HSE12 gives ZnHgGe2P3As (space group P1, triclinic) a hole conductivity effective mass (directional harmonic mean) of 0.182 m0.

HSE06 predicts that a (11-20) film of RhPd (about 10 Å thick) has a workfunction of 4.8 eV.

rSCAN gives Cs2CdGeO4 (space group I-4, tetragonal) (remark: doubtful: it includes the strain energy of another functional's geometry) a heat of formation of -1.7 eV atom⁻¹.

PBEsol gives a neutral In vacancy (site 1 of 2) in TlIn4I5 (space group R-3m) (30-atom cell, from the pure elements) an energy of formation of 0.5 eV.